* CoIrTa [P6_3/mmc, #194], (10-10) surface plane, film 7.3 angstroms in thickness: r²SCAN surface energy γ 2.7 J/m^2
* NiPt2Mg [I4/mmm, #139], (1 0 0) surface plane, film 3.9 angstroms in thickness: GGA-PBEsol surface energy γ 1.7 J/m^2
* CaPt3Si [I4mm], (100) surface, 8.0 Å film: HSE03 surface energy γ 1.4 J/m^2
* VBaF6 [R-3m, #166], (11-20) surface plane, film 11.1 angstroms in thickness: r²SCAN+rVV10 (remark: doubtful: it includes the strain energy of another functional's geometry) surface energy γ 0.4 J/m^2
* AlV2N [P6_3/mmc, #194], (11-20) surface plane, film 4.3 angstroms in thickness: PET-OMat-S (machine-learned potential) surface energy γ 2.2 J/m^2
* CuNi3 [P4/mmm, #123], (1 1 0) surface plane, film 7.0 angstroms in thickness: r²SCAN surface energy γ 2.4 J/m^2
* La5P4Sb [C2/m, #12], (1 0 0) surface plane, film 18.6 angstroms in thickness: r²SCAN+SOC (remark: doubtful: it includes the strain energy of another functional's geometry) surface energy γ 1.4 J/m^2
* YNb2O6 [C2/m], (010) surface, 7.6 Å film: HSE (remark: doubtful: it includes the strain energy of another functional's geometry) surface energy γ 0.8 J/m^2
* ZrCuF6 [C2/m, #12], (0 0 1) surface plane, film 12.4 angstroms in thickness: SevenNet-0 (machine-learned potential) surface energy γ 0.1 J/m^2
* PdAg2GaF6 [P-1], (110) surface, 6.5 Å film: HSE12s (remark: doubtful: it includes the strain energy of another functional's geometry) surface energy γ 0.3 J/m^2
* Cu4Ni4Pd [I4/mmm, #139], (0 0 1) surface plane, film 7.1 angstroms in thickness: r²SCAN surface energy γ 2.0 J/m^2
* AlNiRuMg [F-43m, #216], (1 1 0) surface plane, film 16.8 angstroms in thickness: SevenNet-l3i5 (machine-learned potential) surface energy γ 1.5 J/m^2
* BiScS2 [C2/c, #15], (0 1 0) surface plane, film 5.5 angstroms in thickness: PET-OMat-S (machine-learned potential) surface energy γ 0.5 J/m^2
* CoIrTiSi [F-43m, #216], (1 1 0) surface plane, film 10.4 angstroms in thickness: LDA (remark: not the ground state; doubtful: it includes the strain energy of another functional's geometry) surface energy γ 1.9 J/m^2
* CoFe2B2 [P4/mbm, #127], (1 0 1) surface plane, film 6.3 angstroms in thickness: HSE (remark: doubtful: it includes the strain energy of another functional's geometry) surface energy γ 3.0 J/m^2
* BaIn3Bi [I4mm], (100) surface, 9.8 Å film: GGA-PBEsol (remark: doubtful: the cells may differ in a second way, such as a distortion that only some of them made, so their differences needn't come from the stated change) surface energy γ 0.4 J/m^2
* Ag3PdLa4 [P4/mmm, #123], (1 1 0) surface plane, film 13.2 angstroms in thickness: HSE (remark: doubtful: it includes the strain energy of another functional's geometry) surface energy γ 0.8 J/m^2
* VW8Mo4 [R-3m], (10-11) surface, 11.4 Å film: optPBE-vdW (remark: doubtful: it includes the strain energy of another functional's geometry) surface energy γ 3.5 J/m^2
* Al2CoIr [P4/mmm, #123], (1 1 0) surface plane, film 6.2 angstroms in thickness: HSE (remark: doubtful: it includes the strain energy of another functional's geometry) surface energy γ 2.1 J/m^2
* MnAl [Pm-3m], (110) surface, 18.5 Å film: r²SCAN surface energy γ 1.5 J/m^2
* HgCs2Br [Cmcm, #63], (0 0 1) surface plane, film 7.7 angstroms in thickness: PET-MAD-S 1.6 (machine-learned potential) surface energy γ 0.2 J/m^2
* GaPtLa2 [P2_1/m, #11], (0 1 0) surface plane, film 8.6 angstroms in thickness: SG4 (remark: doubtful: it includes the strain energy of another functional's geometry) surface energy γ 1.0 J/m^2
* AlAuTi [I4mm, #107], (1 1 0) surface plane, film 6.2 angstroms in thickness: rVV10+SOC (remark: doubtful: it includes the strain energy of another functional's geometry) surface energy γ 1.6 J/m^2
* CaFeNiAs2 [I-4m2], (100) surface, 7.9 Å film: HSE (remark: not the ground state; doubtful: it includes the strain energy of another functional's geometry) surface energy γ 0.9 J/m^2
* NbRh [Pmma], (110) surface, 3.7 Å film: HSE (remark: doubtful: it includes the strain energy of another functional's geometry) surface energy γ 2.3 J/m^2
* Bi3In4Au3 [P3m1, #156], (11-20) surface plane, film 4.4 angstroms in thickness: GGA-PBEsol surface energy γ 0.5 J/m^2
* InAuCo [P3m1, #156], (11-20) surface plane, film 8.9 angstroms in thickness: MACE-MPA-0 (machine-learned potential) surface energy γ 0.5 J/m^2
* Zr3SiO [Cmcm, #63], (1 0 0) surface plane, film 7.0 angstroms in thickness: r²SCAN surface energy γ 2.0 J/m^2
* ZnNiCaSr [R3m, #160], (11-20) surface plane, film 8.3 angstroms in thickness: r²SCAN surface energy γ 0.7 J/m^2
* BiInO2 [P6_3/mmc, #194], (10-10) surface plane, film 11.6 angstroms in thickness: HSE (remark: doubtful: it includes the strain energy of another functional's geometry) surface energy γ 0.6 J/m^2
* LaZn2In [Pmma], (001) surface, 23.0 Å film: SevenNet-l3i5 (machine-learned potential) surface energy γ 0.3 J/m^2
* In5As4Sb [Imm2], (100) surface, 4.4 Å film: r²SCAN+SOC (remark: doubtful: it includes the strain energy of another functional's geometry) surface energy γ 0.4 J/m^2